When adsorbed Al(CH₃CH(CH₂)CH₃)2Br on the Al-terminated (110) surface of γ-TiAl is calculated with rev-vdW-DF2 (remark: some starts fell apart, so it may be short-lived), the ZPE change on adsorption is -0.01 eV, the net adsorbate charge (Bader partitioning of the electron density) is -0.96 e, the work-function difference between the surface with and without the adsorbate, one adsorbate per 1.83 nm² is -0.01 eV and the top harmonic vibrational frequency of the adsorbed species is 2999 cm⁻¹. When the etch step *Hf + *OH + HF(g) → *Hf-F + H2O(g) (HF turning OH into H2O) on aminated monoclinic HfO₂(001) with bridging NH₂ at 3.8 per nm² and bridging OH at 3.8 per nm² (1.06 nm² cell) is calculated with ωB97M-V//r2SCAN+rVV10 (remark: not checked against measurements; other bonds change too; the surface is metastable, as it has a lower form), the reverse activation energy from the adsorbed products is 0.42 eV and the effective activation energy Ea,eff (largest uphill climb from any state to a later one, desorption included) is 0.37 eV. We ran rev-vdW-DF2//r2SCAN+rVV10 on the ligand transfer F* + GeCl4 → Cl* + GeFCl3, which hands Cl to a top Zr atom (originally bonded to 5 F and 3 O) on fluorinated monoclinic ZrO2(-111), with 18.0 F per nm² (1.33 nm² cell) (remark: r2SCAN+rVV10 missed its lab check on barriers; a higher saddle may lie on the way; the starting site has a lower form; the surface is metastable, as it has a lower form) and found that its activation barrier relative to the adsorbed state is 1.01 eV, its TS energy relative to separated reactants is 0.64 eV, its reverse activation energy from the adsorbed products is 0.08 eV and its effective activation energy Ea,eff (largest uphill climb from any state to a later one, desorption included) is 1.01 eV. We ran scalar-relativistic PBE0 on an isolated pair of neutral Lu and Ir atoms (lowest electronic state found, relative to the separate atoms) (remark: not checked against measurements; lacks spin-orbit coupling, which matters here) and found that its two-body interaction energy at 1.1 Å separation is 158.6 eV, its two-body interaction energy at 1.2 Å separation is 94.80 eV, its two-body interaction energy at 1.3 Å separation is 55.91 eV, its two-body interaction energy at 1.4 Å separation is 31.89 eV, its two-body interaction energy at 1.5 Å separation is 17.01 eV and its two-body interaction energy at 1.6 Å separation is 7.824 eV. When LiPtGa₂ [No. 225] is calculated with GGA-PBEsol (remark: not checked against measurements), the resistivity–mean free path product, constant-λ approximation is 11.0 ×10⁻¹⁶ Ω m². When the gas-phase formation of MoO(OOH)Cl₃ and HCl from MoOCl₄ and H₂O₂ by protonolysis is calculated with transition-state theory with Eckart tunneling on r2SCAN-D4//ωB97X-D3(BJ) (remark: the same calculation in ωB97M-V missed its lab check on rates), the log10 of the bimolecular rate constant in cm³/(molecule·s) at 100 °C (high-pressure limit) is -15.3, the log10 of the bimolecular rate constant in cm³/(molecule·s) at 200 °C (high-pressure limit) is -15.0, the log10 of the bimolecular rate constant in cm³/(molecule·s) at 300 °C (high-pressure limit) is -14.8 and the log10 of the bimolecular rate constant in cm³/(molecule·s) at 400 °C (high-pressure limit) is -14.7. We ran r2SCAN-D4//ωB97X-D3(BJ) on gaseous GaMe(NMe2)2 (name: bis(dimethylamido)(methyl)gallium) (remark: not checked against measurements) and found that its adiabatic ionisation energy is 6.99 eV. When the short-circuited TaN(111)/Pca2_1-Hf₀.₅Zr₀.₅O₂(001)/TaN(111) heterostructure with each electrode terminated by its Ta plane (8 cation planes thick, ordered alloy, rock-salt TaN strained to fit the film, abrupt single-domain model, polarization counted from cubic fluorite, polarized from bottom to top, with one O vacancy in the outermost layer at the bottom interface, one per 79 Å², neutral cell, planes counted from the interface that the polarization points away from) is calculated with r2SCAN+rVV10 (remark: not checked against measurements; an electrode reconstructed), the layer-resolved defect-induced band shift vs. EF (cation layer 1) is 0.04 eV, the layer-resolved defect-induced band shift vs. EF (cation layer 2) is -0.11 eV, the layer-resolved defect-induced band shift vs. EF (cation layer 3) is -0.10 eV, the layer-resolved defect-induced band shift vs. EF (cation layer 4) is -0.09 eV, the layer-resolved defect-induced band shift vs. EF (cation layer 5) is -0.08 eV and the layer-resolved defect-induced band shift vs. EF (cation layer 6) is -0.06 eV. When the reaction Mo(NMe2)4 → C8H23MoN4* + H* (by C-H scission; Mo(NMe2)4 = tetrakis(dimethylamido)molybdenum) at a full inhibitor layer of aniline (bound by aniline → C6H6N* + ½ H2; 2.0 per nm²) on clean (110) surface of tungsten (1.48 nm² cell) is calculated with optB88-vdW//r2SCAN+rVV10 (remark: not checked against measurements), the reaction energy from the separated reactants to the adsorbed products is -1.23 eV. When the recoil ejection of OH from the surface of rearranged form of amorphous SiO2 with OH (kick along the outward normal to the group OH as a whole, which has 1 O-Si bond to the surface and whose O lies 0.31 Å below the highest atom, 1.45 nm² cell at 0 K) is calculated with r2SCAN molecular dynamics (remark: not checked against measurements; a learned potential made the glass; the threshold for a recoil of one of its atoms alone could be quite different), the minimum recoil energy for ejection is 7.08 eV and the threshold recoil energy divided by the unrelaxed removal energy is 1.17. When Te_{O} in β-Ga₂O₃ (on the O site with 3 Ga neighbours at a mean 1.91 Å, net spin 1 μB at charge +5 and 0 μB at charge +4) is calculated with r²SCAN (remark: it has rearranged away from the named sites; one charge is never the lowest (negative U); the same atoms are lower as another defect; an unsure charge correction; the host also self-traps holes; such energies were too low in their lab check), the vertical photoionization energy for hole emission from charge state +5 is 1.51 eV. We ran scalar-relativistic Hartree-Fock on the Cr–Te pair (neutral atoms, isolated) (lowest electronic state found, head-on collision, by centre-of-mass energy) (remark: not checked against measurements) and found that its internuclear separation at closest approach for E = 1 eV is 2.118 angstrom, its internuclear separation at closest approach for E = 3 eV is 1.978 angstrom, its internuclear separation at closest approach for E = 10 eV is 1.723 angstrom, its internuclear separation at closest approach for E = 30 eV is 1.438 angstrom, its internuclear separation at closest approach for E = 100 eV is 1.141 angstrom and its internuclear separation at closest approach for E = 300 eV is 0.871 angstrom.